Computed values

When CLuNi2 [P6_222] is calculated with GGA-PBE, the lattice constant a is 4.859 Å and the lattice constant c is 7.378 Å. We ran HSE06@PBE on α-diselenium dibromide (at 8 GPa) and found that its calculated smallest direct gap is 1.696 eV.